Computed values

compound, system, functional, remark, result
bare RuAl(110), "O atom (bonded to C, and to Al and Ru of the surface) of intact adsorbed CF3COOH, coverage 1.00 per nm²", RPBE ΔSCF on r2SCAN+rVV10 geometries, not checked against measurements, O 1s XPS chemical shift referenced to O bonded to C in the free CF3COOH molecule after addition of the adsorbate-free surface's work function -3.32 eV
O adlayer on the mixed Al/Co-terminated CoAl(110) surface, A = 0.91 nm², rev-vdW-DF2, not checked against measurements; the surface itself rearranges; the program warned about an electronic state, "E_f per adsorbate at 13.2 nm⁻² (average, referenced to O2(g)) -3.27 eV"